* Hf2SnSiO8 (I-4m2), +3% biaxial strain in the (001) plane: DFT-PBEsol mh* (harmonic average over directions) 3.070 m_e
* orthorhombic lead zirconate titanate 50/50 (Pb2ZrTiO6) (Amm2), -2% uniaxial strain along [100]: DFT-PBEsol (remark: doubtful) mh* (harmonic average over directions) 0.553 m_e
* monoclinic PtPdSe2S2 (P2_1/c), -0.8% biaxial strain in the (001) plane: DFT (LDA) mh* (harmonic average over directions) 0.607 m_e
* Al2TaNbO8 (Cm), +2.4% biaxial strain in the (001) plane: DFT-PBE (remark: doubtful) mh* (harmonic average over directions) 3.284 m_e
* gallium monotelluride (GaTe), 2D sheet, +1.5% biaxial strain in its plane: DFT-r2SCAN mh* (harmonic average over directions) 1.534 m_e, total energy per atom referenced to zero strain 3.725 meV/atom, mean in-plane stress (σxx + σyy)/2 (negative in compression) 1.141 N/m
* orthorhombic NaLiB2Br8 (Amm2): DFT-PBEsol (remark: doubtful) mh* (harmonic average over directions) 4.149 m_e
* monoclinic ZrGeSi4N8 (Pm), -3.6% biaxial strain in the (001) plane, other dimensions held: DFT-PBE (remark: doubtful) mh* (harmonic average over directions) 1.308 m_e
* orthorhombic ZnSc2S2Se2 (Cmm2): DFT-PBE mh* (harmonic average over directions) 1.276 m_e
* tetragonal barium strontium fluoride BaSrF4 (P4/nmm): vdW-DF-cx (remark: doubtful) mh* (harmonic average over directions) 3.572 m_e
* ScGaO3 (R32): DFT-PBEsol mh* (harmonic average over directions) 2.843 m_e, ΔE vs. R3c order 14.16 meV/atom
* rhombohedral lanthanum gallium oxide (R-3c): DFT-PBEsol (remark: doubtful) mh* (harmonic average over directions) 1.270 m_e
* orthorhombic barium strontium hafnium oxide BaSrHf2O6 (Pmm2), +3% biaxial strain in the (100) plane, other dimensions held: PBE+rVV10L (remark: doubtful) mh* (harmonic average over directions) 1.666 m_e
* trigonal magnesium cadmium zinc oxide MgCdZn2O4 (P3m1), +1.5% uniaxial strain along [11-20]: DFT-PBEsol mh* (harmonic average over directions) 0.461 m_e, total energy per atom referenced to zero strain 0.812 meV/atom, uniaxial normal stress (compression negative) 1.398 GPa
* monoclinic In3Al4P5As2 (Cm): optB88-vdW mh* (harmonic average over directions) 0.388 m_e
* Mg2ZnO3 (P-3m1), +1.6% uniaxial strain along [1-100], other dimensions held: DFT-r2SCAN mh* (harmonic average over directions) 1.161 m_e, total energy per atom referenced to zero strain 2.327 meV/atom, uniaxial normal stress (compression negative) 5.177 GPa
* orthorhombic Pb3F5I (Cmc2_1): DFT-r2SCAN mh* (harmonic average over directions) 1.640 m_e
* TiSiC2 (P63mc): RPBE mh* (harmonic average over directions) 0.690 m_e
* cubic perovskite lead hafnium oxide: DFT-r2SCAN (remark: doubtful) mh* (harmonic average over directions) 0.512 m_e
* monoclinic Ga2SbBr (Cm): PBE+D3(BJ) (remark: doubtful) mh* (harmonic average over directions) 0.590 m_e
* RbAgI2 (P-3m1): DFT-PBE mh* (harmonic average over directions) 1.008 m_e
* CdZnTe2 (R3m), +2% biaxial strain in the (0001) plane: DFT-PBEsol mh* (harmonic average over directions) 0.193 m_e
* rhombohedral silver tantalum niobium oxide Ag2TaNbO6 (R3), +3% biaxial strain in the (0001) plane: DFT-PBEsol (remark: doubtful) mh* (harmonic average over directions) 2.515 m_e
* chlorargyrite (silver monochloride), at 2 GPa: r2SCAN+D3(BJ) mh* (harmonic average over directions) 0.660 m_e
* monoclinic lithium niobium oxide Li2Nb4O11 (C2/m): r2SCAN+rVV10 (remark: doubtful) mh* (harmonic average over directions) 2.354 m_e